Formula & Symmetry & Case & measured & Theory & Remark & Theoretical band-gap energy [eV] \\
\hline
rhombohedral LaAlO3 & R-3c & - & band gap 5.6 eV (perovskite) & WC & - & 3.79 \\
Cs2Pt & Fm-3m & - & - & WC & - & 1.41 \\
BaScSiF & P4/nmm & +1.5% biaxial strain in the (100) plane & - & HSE & doubtful: the k-points may have missed a band edge, or a crossing of bands & 1.36 \\
hexagonal AuSrAs & P6_3mc, No. 186 & same cell size and shape as CaAuAs & - & LDA & - & 0.00 \\
monoclinic NbAlO4 & C2/c, No. 15 & - & - & MN12-SX & - & 4.79 \\
tetragonal Na2Ca2SbBi & P4mm, No. 99 & - & - & GGA-PBEsol & - & 0.78 \\
orthorhombic SnCa3F2 & Cmcm, No. 63 & +1.6% biaxial strain parallel to (001), zero out-of-plane strain & - & PBE0+SOC & - & 2.03 \\
orthorhombic Zn2LiNaAg2Se4 & C222, No. 21 & same cell size and shape as K2NaLiZn2Se4 & - & HSE & - & 1.12 \\
Cd3HgSSe3 & Pm & - & - & HISS & - & 1.57 \\
tetragonal Al2WTi3 & P4/mmm, No. 123 & - & - & r²SCAN & - & 0.00 \\
monoclinic Ra4S3O & C2/m, No. 12 & - & - & HSE & - & 2.97 \\
tetragonal SnMnCd & P4/nmm, No. 129 & - & - & r2SCAN+rVV10 & not the ground state & 0.00 \\
Ga4AlN5 & I-4 & - & Al0.2Ga0.8N (alloy, P63mc): optical gap 3.88 eV (film, 298 K, n-type, on sapphire, transmission cut-off near 320 nm, optical transmission) & LDA & - & 2.33 \\
monoclinic VCa5O6 & C2/m, No. 12 & - & - & r2SCAN+D3(BJ) & not the ground state & 1.38 \\
tetragonal HgRuZr2 & P4/mmm, No. 123 & same cell size and shape as Zr2RuZn & - & HSE & - & 0.00 \\
trigonal ordered MgSe0.5S0.5 & P3m1, No. 156 & SL with (m, n) = (1, 1) & - & DD-PBE0 & - & 4.38 \\
triclinic Ag2BrICl2 & P1, No. 1 & - & - & HISS & - & 0.00 \\
Pb6SSe5 & C2/m & -0.5% biaxial strain in the (100) plane & - & TPSS & - & 0.33 \\
tetragonal Zr2Hf2CN3 & P4/mmm, No. 123 & - & - & HSE & - & 0.00 \\
Ca2AgAuP2 & C2/m & - & - & HSE & doubtful & 0.26 \\
monoclinic In6P4SbAs & Cm, No. 8 & biaxial ε∥ = -1.5%, (010) plane & - & r2SCAN0 & - & 1.48 \\
orthorhombic ZnBa2O3 & Immm, No. 71 & same cell size and shape as Sr2ZnO3 & - & HSE & - & 1.71 \\
trigonal PbGe & P3m1, No. 156 & same cell size and shape as SnGe & - & GGA-PBEsol & - & 0.00 \\
tetragonal MoTi2Mg & P4/mmm, No. 123 & - & - & HISS & - & 0.00 \\